Calculated properties

LDA run on Li-P co-doped h-BN-like AlN (4.17% Li, 4.17% P of cation sites), constrained to be planar, no applied stress, one SQS realization with cell contents Al₄₄Li₂P₂N₄₈ (remark: not checked against measurements) finished: lattice constant a = 3.269 Å, lattice constant c = 4.097 Å
rev-vdW-DF2 run on CH₂C(CH)O* → CH₂C(C)O* + H* on η2-CuAl(001) (Al/Cu-terminated, axis convention b < c < a) finished: C-H distance in the transition state (breaking bond) = 1.98 Å, magnitude of the transition state's imaginary frequency (rigid slab) = 661 cm-1, net Bader charge on the adsorbate in the transition state = -2.32 e, zero-point correction to the forward barrier = -0.15 eV
HSE06 + one-dimensional multiphonon theory run on diamond (C), nearest-neighbor Hᵢ–Cᵢ pair, spin-polarized, total moment 0 μB at charge state +1 and 1 μB at charge state 0 (remark: other routes probably dominate; such values missed their lab check badly, and real capture can be far faster) finished: direct multiphonon capture cross-section at 300 K (hole capture at charge 0) = 3.2e-23 cm², direct multiphonon capture cross-section at 150 K (hole capture at charge 0) = 3.5e-23 cm², direct multiphonon capture cross-section at 450 K (hole capture at charge 0) = 4.9e-23 cm², direct multiphonon capture coefficient at 300 K (hole capture at charge 0) = 4.8e-16 cm³/s, activation energy of the capture cross-section near 300 K (hole capture at charge 0) = 0.01 eV
HSE06 ΔSCF run on Si₃N₄/GaN system (polar GaN orientations), N atom (bonded to 3 Si at 1.75 to 1.95 Å; 2.4 Å from the defect's centre; 3.6 Å into the amorphous Si3N4 from the interface at the N face (000-1) of GaN) at interstitial H (charge +1; 1.9 Å into the amorphous Si3N4 from the interface at the N face (000-1) of GaN) in a stack (remark: atoms' shifts narrowly missed their lab check; one small model of the interface) finished: core-level N 1s binding-energy shift (relative to the same atom without the defect) = 0.87 eV
r2SCAN run on 2H-WS₂ (space group P6₃/mmc, No. 194), nearest-neighbor Nb_W–N_S pair, 2H polytype, at the measured lattice, charge 0, Cs symmetry, local vibrational mode: the 4th highest of 5, mostly of atoms other than the defect's N, in a phonon gap (remark: its lab check passed, but had no case like this) finished: harmonic wavenumber = 229 cm-1, harmonic wavenumber (¹⁵N in place of ¹⁴N at the defect's N) = 229 cm-1
rev-vdW-DF2 run on solid C7H21B3ClN5 (SMILES CN(C)B1N(C)B(Cl)N(C)B(N(C)C)N1C), crystalline molecular solid, P21/c symmetry, primitive-cell Z = 4 (remark: this method missed its lab check on differences between like compounds; this functional's sublimation energies depend on the pseudopotentials) finished: static sublimation energy (no vibrations) = 116.3 kJ/mol, sublimation enthalpy at 298 K (estimated as the static energy minus 2RT) = 111.3 kJ/mol, energy to separate the crystal into unrelaxed molecules = 118.6 kJ/mol, energy change of a free molecule on relaxing from its shape in the crystal = -2.3 kJ/mol
r2SCAN run on In-Ga-Zn oxide (amorphous, 1:1:4 metal atomic ratio), O atom (of a hydroxyl; neighbours Ga at 1.92 Å (which has 4 O), Zn at 2.11 Å (5 O), Zn at 2.19 Å (4 O); H at 0.987 Å; 0.99 Å from the defect) at interstitial H (charge -1; as a hydroxyl; nearest metals Ga at 2.5 Å, Zn at 2.6 Å, Zn at 2.6 Å, Zn at 2.9 Å and Ga at 2.9 Å) (remark: such values missed their lab check; a learned potential made the glass; it may ionize in a larger cell; metals trap two of the electrons, and in HSE06 such forms are almost never as stable as charge +1) finished: quadrupole coupling C_Q of ¹⁷O = -5.10 MHz, field-gradient asymmetry η = 0.74
r2SCAN + one-dimensional multiphonon theory with HSE06 coupling run on 4H-SiC, nearest-neighbor Oᵢ–Si_C pair, k configuration on the C sublattice, M(q = +3) = 1 μ_B, M(q = +2) = 0 μ_B (remark: one charge is never the lowest (negative U); one charge would lose its carrier to a band; the repulsion is overstated; such values missed their lab check badly, and real capture can be far faster) finished: direct multiphonon capture cross-section at 300 K (hole capture at charge +2) = 1.5e-23 cm²